First-principles data

In experiments on undoped ZnO (zinc blende, F-43m), the band gap is 3.27 eV. r²SCAN predicts that H substituting for O in ZnO (F-43m) (1 in 16) has a computed widest gap in the density of states around E_F of 1.726 eV and a computed gap between the highest occupied and lowest unoccupied levels of 0.000 eV. PBEsol gives orthorhombic intermetallic Ca3Pt2Au (#65) a bulk modulus of 72 GPa.